First-principles data

hexagonal K5NaP2 (P-6m2), gap: G0W0, wavelength: 589, thickness: 500 by r2SCAN+rVV10 with independent particles and G0W0's gap, at long wavelengths → index of refraction n(λ → ∞) at the independent-particle level 2.38, long-wavelength birefringence in the independent-particle approximation 0.061
Ca2RhNbO6 (P21/c), gap: HSE06, wavelength: 589, thickness: 500 by r2SCAN with independent particles and HSE06's gap, at long wavelengths → index of refraction n(λ → ∞) at the independent-particle level 2.50, long-wavelength birefringence in the independent-particle approximation 0.065
LiInP2Se6 (P-31c), gap: G0W0, wavelength: 475, thickness: 500 by r2SCAN+rVV10 with independent particles and G0W0's gap, at long wavelengths → index of refraction n(λ → ∞) at the independent-particle level 2.64, long-wavelength birefringence in the independent-particle approximation 0.324
monoclinic Na3ScSe5Zr (Cm), gap: HSE06, wavelength: 589, thickness: 500 by r2SCAN with independent particles and HSE06's gap, at long wavelengths → index of refraction n(λ → ∞) at the independent-particle level 2.63, long-wavelength birefringence in the independent-particle approximation 0.270
triclinic AlBi2Br5Te2 (P-1), gap: HSE06, wavelength: 589, thickness: 500 by r2SCAN+D4 with independent particles and HSE06's gap, at long wavelengths → index of refraction n(λ → ∞) at the independent-particle level 2.64, long-wavelength birefringence in the independent-particle approximation 0.234
monoclinic palladium(III) chloride (C2/c), gap: HSE06, wavelength: 589, thickness: 500 by r2SCAN+rVV10 with independent particles and HSE06's gap, at long wavelengths → index of refraction n(λ → ∞) at the independent-particle level 3.54, long-wavelength birefringence in the independent-particle approximation 1.280
monoclinic CsLu6S11Sb (Pm), gap: HSE06, wavelength: 589, thickness: 500 by r2SCAN+rVV10 with independent particles and HSE06's gap, at long wavelengths → index of refraction n(λ → ∞) at the independent-particle level 2.49, long-wavelength birefringence in the independent-particle approximation 0.097